Within r²SCAN+rVV10, Sr₂RhPt₃Bi₄ [P4̄m2] is found to have a CIELAB lightness L* of 73, a CIELAB a* of 3, a b* coordinate in CIELAB colour space of 8 and a CIELAB chroma of 9.